DFT results

Gd on the Mg site in cubic ordered Mg0.75Cd0.25Te (space group P-43m) (alloy with ordered site occupancies) was studied in r²SCAN+rVV10 with HSE06 band edges (remark: a further charge may be stable; this method missed its lab check), where its lowest value of q among the stable charge states equals -1 e.
Sc on the Si site paired with F on the C site in 4H-carborundum (space group P6_3mc) (4H host, complex of charge +2 spanning the C site (4 Si atoms 1.88–1.90 Å away) and the Si site (4 C atoms 1.88–1.89 Å away)) was studied in DFT-r2SCAN (remark: such values missed their lab check), where its initial-state C 1s core-level shift ΔE_B with respect to the perfect crystal for the atom at 2.9 Å from the defect centre equals 1.46 eV, its carbon 1s initial-state core-level shift (CLS) in binding energy with respect to the pristine crystal, for the one atom with the lower value among 2 inequivalent types 3.1 Å from the center of the defect equals 1.04 eV, its C 1s BE shift vs. defect-free bulk in the initial-state approximation (single atom 3.1 Å from the defect centre, higher-valued of 2 environments at this distance) equals 1.12 eV, its carbon 1s initial-state core-level shift (CLS) in binding energy with respect to the pristine crystal, for the one atom with the lower value among 2 inequivalent types 3.2 Å from the center of the defect equals 1.20 eV, its C 1s BE shift vs. defect-free bulk in the initial-state approximation (single atom 3.2 Å from the defect centre, higher-valued of 2 environments at this distance) equals 1.36 eV and its initial-state Si 2p core-level shift ΔE_B with respect to the perfect crystal for the atom at 3.3 Å from the defect centre equals 0.57 eV.
the reaction Ti(N(CH3)2)2Cl2* → Ti(N(CH3)2)Cl2* + N(CH3)2* on Si-terminated C54-TiSi2(111) precovered with 7.3 CH3 per nm² (1.36 nm² cell) was studied in optB88-vdW//rev-vdW-DF2 (remark: the same calculation in rev-vdW-DF2 missed its lab check on clean surfaces' barriers; the surface itself rearranges; the layer rearranges into a lower form than its reference; an adsorbed state may be short-lived; the layer has a lower arrangement that the search missed; counts from the reactant's rearranged layer; the top may be too high, as its layer is in a higher form than the reactant's; may include a further rebuilding of the surface; a lower path, on which other bonds change too, may exist), where its barrier height from the adsorbed reactant to the transition state equals 3.22 eV.
Within r²SCAN ΔSCF on r²SCAN+rVV10 geometries, a C atom (in C12H15HfO; bonded to H, 2 C and Hf; one of 8 alike) of the adsorbed product of the step O-Hf(MeCp)2(OMe)* + H2O → O-Hf(MeCp)2(OH)* + MeOH (earlier: Hf(MeCp)2Me(OMe) binds at O-H and loses Me as CH4) on α-cristobalite SiO2(101) with 4.9 single silanols per nm² (coverage 0.61 per nm²) (remark: not checked against measurements; the product may have lower forms) is found to have a core-level C 1s binding-energy shift (relative to C bonded to H, 2 C and Hf in gaseous Hf(MeCp)2Me(OMe), a mean over 4 such atoms) of 0.46 eV, an initial-state part of the C 1s shift (relative to C bonded to H, 2 C and Hf in gaseous Hf(MeCp)2Me(OMe), a mean over 4 such atoms) of 0.98 eV and a final-state (screening) part of the C 1s shift (relative to C bonded to H, 2 C and Hf in gaseous Hf(MeCp)2Me(OMe), a mean over 4 such atoms) of -0.52 eV.
Within DFT-r2SCAN, a Ga atom (bonded to 5 O; 3.92 Å from the defect) at an O vacancy (charge 0; the missing O was bonded to 1 In, 2 Ga and 1 Zn; nearest metals Ga at 1.5 Å, Zn at 1.7 Å, Ga at 2.3 Å, In at 2.3 Å and Ga at 3.5 Å) in amorphous In-Ga-Zn oxide (In:Ga:Zn = 1:4:1) (remark: such values missed their lab check; a learned potential made the glass) is found to have a ⁷¹Ga quadrupole coupling constant (C_Q) of 15.0 MHz and an electric field gradient asymmetry parameter of 0.26.
Within rev-vdW-DF2, the F adatom on the mixed Al/Ru-terminated RuAl(110) surface (8 F adatoms per cell (10.5 nm⁻²), the most weakly bound one in its preferred site while the rest remain adsorbed) (remark: metastable, as a structure with a displaced host atom lies over 1 eV lower) is found to have a F local vibrational mode (LVM) frequency, lowest of three, host frozen of 97 cm-1, a second lowest of the three F normal-mode frequencies in a rigid host of 279 cm-1 and a F vibrational frequency (highest of three modes, frozen lattice) of 385 cm-1.
Within r²SCAN+rVV10, the band of the S-H stretch of SH bonded to Ge (one mode per cell) on Ge(100)-(2×1) with coadsorbed SH and H (one pair per dimer, all SH along one edge of the dimer row) (in-plane cell area of 1.3 nm²) is found to have a harmonic normal-mode frequency of 2647 cm-1, a Morse-corrected vibrational frequency of 2539 cm-1 and a harmonic vibrational frequency upon H-to-D isotopic substitution of 1901 cm-1.
Within HISS, interstitial H near the Si(110)/SiO2 interface (on the a-SiO2 side, 1.3 Å from interface 1, bonds to Si: 2 at charge +1, 1 at charge -1) (remark: one site in one model; a metastable level in HSE06; its rebonding leaves an atom further out short of a bond; its depth differs with its charge; the same calculation in HSE06 missed its lab check) is found to have a (+1/0) charge transition level above the Si VBM of 1.19 eV.
Within ωB97M-V/SMD//B3LYP-D4, the reaction of Si(OH)3-PH2 (a cluster model of phosphorus-doped silicon) with water in aqueous solution that cleaves the Si-P bond (associative pathway in pure water, 3 extra explicit H2O) (remark: this method missed its lab check; the change with temperature is unreliable) is found to have a Gibbs energy of activation at 80 °C taken as the largest increase from the reactants or any preceding minimum of 97.4 kJ mol⁻¹, a log10 of the Eyring rate constant per bond (s⁻¹) in pure water at 80 °C of -1.5, a Gibbs energy of activation at 160 °C taken as the largest increase from the reactants or any preceding minimum of 112.8 kJ mol⁻¹ and a log10 of the Eyring rate constant per bond (s⁻¹) in pure water at 160 °C of -0.7.
Within PBEsol on HSE06 geometries, Al on B's site next to Al on B's site in h-BN (space group P63/mmc) (at the measured lattice, charge +1, spin 1/2, about C2 symmetry, nucleus: Al with 4 N at 1.75 to 2.02 Å, part of the defect, 1.8 Å from the atom with the most spin, mean of 2 alike) is found to have a ²⁷Al C_Q of -12.1 MHz and a Voronoi atomic spin population ρ of 0.004 electrons.
The O vacancy paired with the O vacancy in theta-aluminium oxide (space group C2/m) (charge +1, spin 1/2, on the O site with 3 Al at a mean 1.83 Å and the O site with 3 Al at a mean 1.79 Å, about C1 symmetry, nucleus: O with 3 Al at 1.76 to 1.88 Å, 1.78 Å from the atom with the most spin) was studied in DFT-HSE06 (remark: this charge is never the stable one), where its ¹⁷O A_iso equals -12.3 MHz, its uniaxial hyperfine constant b of the oxygen-17 nucleus (A∥ = a + 2b) equals -4.17 MHz, its ¹⁷O quadrupole coupling constant equals 4.16 MHz, its asymmetry parameter η equals 0.17, its Voronoi atomic spin population ρ equals 0.028 electrons and its net s-electron spin within the atom's projector augmented-wave sphere equals 0.002 electrons.
Within rev-vdW-DF2, ScCp2Cl adsorbed on Al/Sc-terminated Al3Sc(111) precovered with 2.5 (Cp) per nm² (in-plane cell area 2.03 nm²) (remark: an adsorbed state may be short-lived) is found to have a nearest surface Sc distance from adsorbate Cl of 2.72 angstrom, a length of the longest Sc-C bond within the adsorbed species of 2.48 angstrom, an intramolecular C–C bond length of the adsorbed species of 1.42 angstrom and a Sc–Cl bond distance in the adsorbate of 2.44 angstrom.
Within RPBE-D3//r²SCAN+rVV10, C2H4 adsorbed on the hydroxylated (0001) surface of wurtzite ZnO with 5.6 bridging OH per nm² (molecular adsorption, coverage 0.92 nm⁻²) (remark: not checked against measurements; the slab has an unscreened polarization field; a bond of the surface opens) is found to have a binding energy to the surface (negative if bound) of -0.83 eV.
Ir on the Al site in wurtzite aluminium nitride (space group P6_3mc) (charge -2, spin 1, about C3v symmetry, nucleus: Al with 4 N at 1.87 to 1.90 Å, 5.16 Å from the atom with the most spin, mean of 6 alike) was studied in DD-PBE0 on HSE06 geometries (remark: the isotropic part lacks core polarization), where its isotropic ²⁷Al HFCC equals 1.33 MHz and its ²⁷Al anisotropic hyperfine constant b (A∥ = a + 2b) equals 0.24 MHz.
Within r²SCAN+rVV10 + transition-state theory with a kT/h prefactor, a regular Al-O bond near the interface of amorphous Al2O3 on amorphous Si3N4 (1.1 Å into the amorphous Al2O3 from interface 1, total charge 0, reaction: Al-O + H2 → Al-H + H-O) (remark: one path at one site in one model; not checked against measurements) is found to have a common logarithm of the forward rate coefficient in s⁻¹, with zero-point correction, at 125 °C of -7.3, a common logarithm of the forward rate coefficient in s⁻¹, with zero-point correction, at 400 °C of 1.2, a log10(k_reverse [s⁻¹]) at 125 °C, incl. ZPE of 7.8 and a log10(k_reverse [s⁻¹]) at 400 °C, incl. ZPE of 10.1.
tetragonal Pb0.667Ca0.333TiO3 with a 180° domain wall parallel to (100) (180-site random alloy, single realization) was studied in LDA on r²SCAN+rVV10 geometries (remark: not checked against measurements; the walls aren't all flat), where its γ_DW equals 207 mJ/m².
Within LAK on r²SCAN geometries, a Zn atom (bonded to 4 O; 2.40 Å from the defect) at interstitial H (charge -1; as a hydroxyl; nearest metals Zn at 2.3 Å, Zn at 2.4 Å, In at 2.4 Å, Zn at 2.5 Å and Ga at 3.3 Å) in amorphous InGaZnO_x (In/Ga/Zn molar ratio 2/1/2) (remark: such values missed their lab check; a learned potential made the glass; it may ionize in a larger cell; metals trap two of the electrons, and in HSE06 such forms are almost never as stable as charge +1) is found to have a ⁶⁷Zn quadrupolar coupling constant C_Q of -17.0 MHz.
The reaction 1/2 F2(g) → F(surface) on Au(111) + 20.6 F/nm² (adsorbed on the bare surface) (surface area of 0.87 nm² per cell) was studied in rev-vdW-DF2//r²SCAN+rVV10 (remark: r2SCAN+rVV10 missed its lab check; a rebuilt layer, which a real surface needn't reach), where its average reaction energy from zero to this coverage equals -1.53 eV and its mean energy change of the reaction on going from 13.7 nm⁻² to this coverage equals -1.44 eV.
The reaction Si-N + CH3OH → Si-OCH3 + H-N of one molecule with one Si-N bond in Si2N2O with an amorphous structure (in the activated complex formed at one typical 1.72 Å bond, where the attacked Si has 4 N ligands and the departing N binds 3 Si at 118° and 128° to that bond) was studied in r²SCAN+rVV10 (remark: a learned potential made the glass; other bonds change too; the attacked bond doesn't fully break), where its ν_imag (rest of the glass frozen) equals 784 cm-1, its leaving-group distance d(Si–N_lg) at the attacked Si equals 1.85 angstrom, its interatomic distance from the attacked Si center to the O of the reacting molecule equals 2.03 angstrom, its separation between the incoming molecule's O and the transferred H equals 1.15 angstrom and its distance between the leaving-group nitrogen and the transferring hydrogen equals 1.36 angstrom.
An ordered monolayer of the thiol C12H26S (R-SH → RS* + ½ H2, R = dodecyl) on Ni(111) (clean surface) (packing density 5.5 molecules/nm², 2 per supercell) was studied in r²SCAN+rVV10 on rev-vdW-DF2 geometries (remark: not checked against measurements; not fully relaxed), where its reaction energy per molecule relative to the uncoated surface and gas-phase molecules (negative = favorable) equals -2.78 eV.
Randomly placed Ni atoms on Mo sites in cubic molybdenum (space group Im-3m) (c = 12.0/100 per lattice site) was studied in LDA on PBEsol geometries, where its g(E_F), electronic density of states per atom at the Fermi level equals 0.80 states/(eV atom).
Within harmonic transition-state theory on RPBE//rev-vdW-DF2, the splitting of surface-bound SiHCl3 into surface-bound SiCl3 and H on the Ni/Si-terminated (111) face of NiSi already carrying 8.6 CO adsorbates per square nanometer (in-plane cell area 1.16 nm²) (remark: the surface itself rearranges; may be too fast, as any rise to the separated fragments isn't counted) is found to have a log10 of the reactive uptake coefficient at 300 °C, excluding site blocking by the layer of -33.2.
Within HSE06 on r²SCAN geometries, an In atom (bonded to 5 O; to 6 O without the defect; 2.81 Å from the defect) at an O vacancy holding one H (charge +1; as H on metal; the missing O was bonded to 4 In; nearest metals In at 2.0 Å, In at 2.3 Å, In at 2.4 Å, In at 2.8 Å and In at 4.0 Å) in glassy In2O3 (remark: such values missed their lab check, which had only other elements; a learned potential made the glass) is found to have an indium-115 quadrupolar coupling C_Q of 334 MHz.
Within optB86b-vdW on r²SCAN geometries, dissolved Sn in cubic gold dialuminide (space group Fm-3m) (chemical-potential range limited by precipitation of the pure elements or by vacancies forming spontaneously, without other compounds as competing phases) (remark: the same calculation in r2SCAN missed its lab check) is found to have an equilibrium E_a for Al-vacancy-assisted diffusion from the ground-state site, Au-rich of 1.64 eV and an activation energy for Al-vacancy-mediated diffusion at equilibrium under Al-rich conditions, referenced to the most stable site of 2.42 eV.